crystal & space group & case & theory & remark & result \\
\hline
gas-phase ion-pair formation e⁻ + CoCp(PF3) → CoCp⁺ + PF3⁻ + e⁻ & - & - & r2SCAN-D4//ωB97X-D3(BJ) & not checked against measurements & thermochemical threshold at 0 K 9.20 eV \\
a 6-atom Ta cluster on α-cristobalite SiO2(101) with 2.4 OSiMe3 and 2.4 OH per nm² & - & lowest form found, unreacted with the surface & HSE06+D3(BJ)//r2SCAN+rVV10 & the same calculation in r2SCAN+rVV10 missed its lab check; an atom lies within the surface; may include a change of the surface itself; rests on an intact structure that is metastable against reacting with the surface & island binding energy per atom with respect to well-separated adatoms (> 0 if bound) 4.08 eV \\
GaN & - & Mn–B defect pair (Mn$_{\mathrm{Ga}}$–B$_{\mathrm{Ga}}$), charge 0, C1 symmetry, local vibrational mode: the 8th highest of 9, in a phonon gap & r²SCAN & - & fraction of the mode's kinetic energy on one N atom 1.67 Å from the defect B atom 0.05 \\
ZrSiO$_4$ & #141 & P–P defect pair (P$_{\mathrm{Si}}$–P$_{\mathrm{Si}}$), most favourable atomic arrangement for each defect charge & DD-r2SCAN & the pair may not be bound; not checked against measurements & (2+/0) CTL above the VBM 6.27 eV; pressure coefficient of the (+2/0) charge transition level with respect to the valence band edge 18 meV/GPa; pressure coefficient of the depth of the (+2/0) charge transition level below the conduction band edge 9 meV/GPa \\
amorphous In-Ga-Zn oxide (In:Ga:Zn = 1:3:6) & - & Zn atom (bonded to 5 O; 3.50 Å from the defect) at interstitial H (charge -1; as a hydroxyl; nearest metals Zn at 2.3 Å, Zn at 2.3 Å, Zn at 2.6 Å, Zn at 2.7 Å and In at 2.8 Å) & HSE06 on r2SCAN geometries & such values missed their lab check; a learned potential made the glass; metals trap two of the electrons, and in HSE06 such forms are almost never as stable as charge +1; the sign means little, as η is near 1 & C_Q (e²qQ/h) of ⁶⁷Zn -5.4 MHz \\
clean Ge(100)-p(2×2) surface with asymmetric dimers & - & N atom (in NH; bonded to H, and to 2 Ge of the surface) of reacted NH (inserted into a surface Ge-Ge bond), θ = 0.78 nm⁻² & r2SCAN on r2SCAN+rVV10 geometries & other products may be lower & ground-state Bader charge of N -1.40 e; final-state Bader charge of N, including the core-hole charge -1.27 e; Bader electron gain ΔN of the adsorbate in response to core ionization (overestimates the transferred charge) 0.64 \\
the reactant complex of the gas-phase abstraction WOF4 + SiH3 → WOF3 + SiH3F & - & doublet & ωB97X-D3(BJ) & - & d(W–F) for the bond broken by the reaction 1.86 Å; Mayer bond order of the W–F bond broken in the reaction 1.00; r_Si–F (bond formed during the reaction) 3.19 Å; Mayer bond order for the silicon–fluorine bond established in the course of the reaction 0.00 \\
amorphous indium gallium zinc oxide with an atomic ratio of In:Ga:Zn = 2:1:2 & - & O atom (bonded to 3 In and 1 Ga; 3.33 Å from the defect) at an O vacancy (charge 0; the missing O was bonded to 3 In and 1 Zn; nearest metals In at 1.7 Å, Zn at 1.8 Å, In at 2.1 Å, In at 2.6 Å and Zn at 3.5 Å) & r²SCAN & not checked against measurements; a learned potential made the glass; with the core hole its sign may differ & initial-state chemical shift of the O 1s binding energy from its mean in the defect-free film 0.33 eV; O 1s binding energy shift in the initial-state approximation, relative to the same atom without the defect 0.19 eV \\
amorphous As2Se3 & - & reaction As-As + H2 → As-H + H-As of one molecule with one As-As bond, at one 2.54 Å bond picked as typical, with the attacked As bonded to 2 Se and 1 As, and the leaving As to 2 Se and 1 As at angles of 86° and 96° to the bond & r2SCAN+rVV10 & this method missed its lab check on reaction energies; a learned potential made the glass & Gibbs free energy of reaction at 25 °C with each gas at 1 bar 0.81 eV; Gibbs free energy of reaction at 400 °C with each gas at 1 bar 1.27 eV; Gibbs free energy of reaction at 900 °C with each gas at 1 bar 1.87 eV \\
zinc-blende SiGe & - & vacancy–B defect pair (V$_{\mathrm{Si}}$–B$_{\mathrm{Ge}}$), an ordered alloy, charge +1, C3v symmetry, local vibrational mode: the 2nd highest of 4, mostly of atoms other than the defect's B, degenerate, in a phonon gap & RPBE at r2SCAN's lattice & its lab check passed, but had no case like this & harmonic frequency calculated in the 64-atom host supercell with one k-point 327 1/cm \\
the reaction Ir(CH2CHCH2)3* → Ir(CH2CHCH2)2* + CH2CHCH2* on Ir(111) precovered with 1.9 CH2CHCH2 per nm² & - & 1.61 nm² cell & harmonic transition-state theory on rev-vdW-DF2 & this method missed its lab check on clean surfaces' barriers; may be too fast, as any rise to the separated fragments isn't counted & 200 °C forward rate constant, log10(k/s⁻¹) 6.8; 300 °C forward rate constant, log10(k/s⁻¹) 8.0; 400 °C forward rate constant, log10(k/s⁻¹) 8.9 \\
HfZrO$_4$ & #7 & Pt atom occupying a Hf lattice site, polar orthorhombic phase, Hf and Zr in alternate (001) planes, charge +1, spin 1/2, about C1 symmetry, nucleus: Pt with 6 O at 1.92 to 2.06 Å, part of the defect, 1.92 Å from the atom with the most spin & DD-PBE0 on HSE06 geometries & transition-metal guests' couplings missed their lab check; much of the isotropic part may be the PAW potential's error; the orbital term is left out, and may be large & average of the three principal values of the ¹⁹⁵Pt hyperfine tensor -535 MHz \\
wurtzite AlN & P63mc & Sb on N's site, net spin 0 μB at charge 0 and 1 μB at charge -1 & DD-r2SCAN & from an extrapolated curve; such values missed their lab check & E$_{rel}$ (q = -1, from the q = 0 geometry) 1.26 eV; Huang–Rhys factor S for relaxation in charge state -1 from the geometry of charge state 0 25 \\
single Mo adatom at a type-A step edge (square microfacet) of Ti(0001) & - & - & r2SCAN+rVV10 & this method missed its lab check on metal adatoms; the adatom is metastable, as it's lower once it enters or rearranges the surface & adsorption energy at the step foot, relative to the free atom (negative = bound) -5.135 eV \\
the reaction CH3N(CH2)CHC(CH2)O* → CH3N(CH)CHC(CH2)O* + H* on Ni/Si-terminated NiSi(010) (axes b < a < c) & - & - & r2SCAN+rVV10//rev-vdW-DF2 & not checked against measurements & reaction energy relative to isolated adsorbed species, without coadsorbate interactions 0.29 eV \\
missing Si atom near the interface of pseudomorphic Si on Si$_{0.75}$Ge$_{0.25}$(001) & - & 7.4 Å into the Si from interface 1, at a site bonded to 4 Si & HSE & one site in one model; this method missed its lab check & 29Si isotropic hyperfine interaction at the main spin-bearing atom, charge state -1 -363.4 MHz \\
α-Ga2O3 (R-3c) with W on 3.12% of the Ga sites (1.3×10²¹ cm⁻³) & - & periodic array of neutral dopants, at the undoped r2SCAN lattice, site symmetry 3, no spin-orbit coupling & HSE06 on r2SCAN geometries & not checked against measurements; one dopant per cell can't show mixed charge states & host-band free-carrier count per dopant 0.00 \\
Sn_3 on clean β-Si$_3$N$_4$(0001) & - & lowest-energy structure found, unreacted with the surface & rev-vdW-DF2 & the same calculation in r2SCAN+rVV10 missed its lab check; the program warned about an electronic state; a cluster changed between flat and heaped in this method; the surface is metastable, as it has a lower form & E$_b$/n relative to isolated gas-phase atoms (positive = bound) 4.35 eV \\
O$_2$ adsorbed on GaAs(110) with one OH on each top Ga and one H on each top As & - & adsorbed without dissociation, 0.74/nm² & r2SCAN+rVV10 & the surface is metastable, as it has a lower form; a bond of the surface opens & E$_{def}$(surface) 3.26 eV; adsorbate distortion energy 1.59 eV; adsorbate-surface interaction energy relative to the deformed fragments -5.40 eV; nonlocal dispersion component of E$_{ads}$ -0.21 eV; zero-point energy change upon adsorption (ΔZPE) 0.06 eV; highest harmonic wavenumber of the adsorbate 865 1/cm \\
gaseous Mo(CO)5(PH3) & - & name: pentacarbonyl(phosphine)molybdenum & ωB97M-V//ωB97X-D3(BJ) & - & C 2p character of the added electron's orbital in the dissociated anion 44 %; Mo 4d character of the added electron's orbital in the dissociated anion 19 %; O 2p character of the added electron's orbital in the dissociated anion 18 %; P 3p character of the added electron's orbital in the dissociated anion 6 %; contribution from outside the free atoms' occupied shells to the added electron's orbital in the fragmented anion 7 %; √⟨r²⟩ for the orbital holding the added electron in the fragmented anion 2.4 Å \\
gas-phase ligand exchange Hf(N(CH3)2)4 + AlI3 → Hf(N(CH3)2)3I + Al(N(CH3)2)I2 & - & - & collision theory for hard spheres 5 Å across & not checked against measurements; no saddle was found, and the real rate may be far lower; the pair may be trapped as a complex & log10 of an upper limit on the rate constant (cm³ molecule⁻¹ s⁻¹) at 100 °C in the high-pressure limit -9.8; log10 of an upper limit on the rate constant (cm³ molecule⁻¹ s⁻¹) at 200 °C in the high-pressure limit -9.7; log10 of an upper limit on the rate constant (cm³ molecule⁻¹ s⁻¹) at 300 °C in the high-pressure limit -9.7; log10 of an upper limit on the rate constant (cm³ molecule⁻¹ s⁻¹) at 400 °C in the high-pressure limit -9.7 \\
rhombohedral LaAlO3 & R-3c & Ni on Al's site, net spin 0 μB at charge +1 and 1 μB at charge 0 & HISS & such values missed their lab check & E$_{rel}$ (q = +1, from the q = 0 geometry) 1.23 eV; Huang–Rhys factor S for relaxation in charge state +1 from the geometry of charge state 0 25; effective phonon energy ħΩ in charge state +1, along the +1/0 configuration coordinate 43 meV; E$_{rel}$ (q = 0, from the q = +1 geometry) 1.33 eV; Huang–Rhys factor S for relaxation in charge state 0 from the geometry of charge state +1 27; effective phonon energy ħΩ in charge state 0, along the +1/0 configuration coordinate 43 meV \\
Au_i in amorphous Al$_2$O$_3$ & - & charge: +1, configurational average over supercells & r²SCAN & a learned potential made the glass & Bader atomic charge of Au at the migration starting point 0.36 e; M$_{tot}$ (initial state of migration) 0.0 Bohr magnetons; distance from Au to its nearest atom at the start of migration 2.06 Å; E$_{strain}$ of the glass (initial state of migration) 1.03 eV \\
SnO$_2$ in the amorphous state & - & reaction Sn-O + CH3OH → Sn-OCH3 + H-O of one molecule with one Sn-O bond, attack on Sn bonded to 6 O, cleaving one typical 2.28 Å bond to O that links 3 Sn, at 100° and 136° to that bond & rev-vdW-DF2 on r2SCAN+rVV10 geometries & the same calculation in r2SCAN+rVV10 missed its lab check on reaction energies; a learned potential made the glass; other bonds change too; the search is unsure in glasses with a metal; the molecule falls apart with no barrier & reaction energy relative to the gas-phase molecule and the pristine glass (negative = exothermic) 3.74 eV \\
bixbyite In$_2$O$_3$ & #206 & H–Zn defect pair (H$_{\mathrm{i}}$–Zn$_{\mathrm{In}}$), indium site having 6 oxygen neighbours, mean distance 2.19 Å, excess of spin-up over spin-down worth 1 μB at charge +1 and 0 μB at charge 0, charge +1 relaxed to a metastable form & DD-r2SCAN & such values missed their lab check & E$_{rel}$ (q = +1, from the q = 0 geometry) 0.72 eV; Huang–Rhys factor S for relaxation in charge state +1 from the geometry of charge state 0 22; effective phonon energy ħΩ in charge state +1, along the +1/0 configuration coordinate 26 meV; E$_{rel}$ (q = 0, from the q = +1 geometry) 1.40 eV; Huang–Rhys factor S for relaxation in charge state 0 from the geometry of charge state +1 38; effective phonon energy ħΩ in charge state 0, along the +1/0 configuration coordinate 34 meV \\
oxygen interstitial in low-density a-InGaZnO$_4$ with a density of 5.24 g cm⁻³ & - & at a site where it rests at charge 0 as a peroxide ion, with O bonded to Zn at 1.96 Å, Zn at 2.10 Å, In at 2.23 Å, and O bonded to Zn at 2.01 Å, In at 2.32 Å & DD-PBE0 & a learned potential made the glass; not checked against measurements, and a related check on crystals missed; a single hole may be bound too weakly; one site in one model; a lower form exists & (1-/2-) CTL below the CBM 1.93 eV; (1-/2-) CTL above the VBM 1.97 eV \\
the reaction Cu(dmap)2(g) + [AlI3]2(g) + 3 H2(g) → CuAl2(s) + Hdmap(g) + CH3N(CH3)CH2C(CH3)O(g) + 6 HI(g) & - & Hdmap: 1-dimethylamino-2-propanol, dmap: 1-dimethylamino-2-propoxide & ωB97M(2) with measured sublimation enthalpies and rev-vdW-DF2's formation energy of the solid & the same calculation in ωB97M-V missed its lab check & ΔH(298 K) of reaction 5.91 eV \\
clean Pt(111) & - & ordered monolayer of the phosphonic acid C10H6F17O3P (R-PO(OH)2 → RPO3* + H2, R = 1H,1H,2H,2H-perfluorodecyl), grafting density 2.5 molecules/nm², 1 per simulation cell & optB88-vdW on rev-vdW-DF2 geometries & not checked against measurements & SAM formation energy per molecule vs the unfunctionalized surface and gas-phase precursor (negative if exothermic) -0.87 eV \\
clean W(110) & - & O atom (in C11H10Co2O5; bonded to C, and to 2 W of the surface) of the adsorbed product of the step CCTBA → CO* + C11H10Co2O5* (CCTBA dissociates at its Co-C bond), θ = 0.88 nm⁻² & r2SCAN+rVV10 & the product may have lower forms & O–C bond length 1.36 Å; shortest O(adsorbate)–W(surface) bond length 2.14 Å; d$_{max}$(O–W) to the surface 2.27 Å; vertical offset Δz from the highest non-H atom of the pre-adsorption surface 1.8 Å \\
GaP & - & Ag in an interstitial position & r2SCAN with HSE06 band edges & a lower state may be missing; such peaks were too low in GaN & emission peak energy for radiative hole capture in charge state -1 1.09 eV \\
amorphous silicon oxycarbide with 9% C and no H (modelled as Si42C10O64) & - & reaction Si-O + CH3OH → Si-OCH3 + H-O of one molecule with one Si-O bond, at one 1.67 Å bond picked for a low transition state, with the attacked Si bonded to 4 O, and the leaving O to 2 Si at an angle of 158° to the bond, in the product & r2SCAN+rVV10 & the glass is a bond-switching model & Bader charge on Si at the site of attack 3.26 e; q$_{Bader}$(leaving O) -1.52 e; QTAIM charge of the molecule's O atom -1.38 e; Bader charge q(H) of the transferred atom 0.68 e \\
zinc-blende BP & - & Mo atom occupying a B lattice site, defect charge of -1 & PBEsol (partly with r2SCAN force constants) + T-matrix & not checked against measurements; from a small supercell, whose images affect the defect strongly & lowest-lying phonon scattering resonance frequency, phase-shift derived, sharp or broad 3.6 THz \\